## SiO₂ in #9
r2SCAN results
ω_max: 1277 cm^-1
highest Γ-point LO phonon wavenumber: 1277 cm^-1
average phonon wavenumber: 565 cm^-1
equivalent Debye temperature for the first phonon frequency moment: 1083 K
widest phononic band gap: 234 cm^-1
zero-point vibrational energy: 105.0 meV atom⁻¹
measured: SiO2 (α, P3121): Debye temperature 572 K (calorimetric, from low-temperature specific heat)

## Rh2Te2IBr in Cm
r2SCAN+rVV10 results
ω_max: 237 cm^-1
highest Γ-point LO phonon wavenumber: 235 cm^-1
average phonon wavenumber: 138 cm^-1
equivalent Debye temperature for the first phonon frequency moment: 265 K
widest phononic band gap: 36 cm^-1
zero-point vibrational energy: 25.7 meV atom⁻¹